amorphous oxide of In and Zn in the atomic ratio 5:1, 18 non-hydroxyl O atoms (those within 4 Å of the defect) at an O vacancy holding two H (charge +2; as one H on metal and a hydroxyl; the missing O was bonded to 2 In and 1 Zn; nearest metals Zn at 1.8 Å, In at 2.2 Å, In at 2.5 Å, In at 3.4 Å and In at 3.4 Å) / DFT-r2SCAN (remark: not checked against measurements; a learned potential made the glass; without the cell's charged background, about 0.2 eV higher per unit of positive charge) / initial-state ⟨EB(defect) − EB(no defect)⟩ for the O 1s level of the same atoms 0.20 eV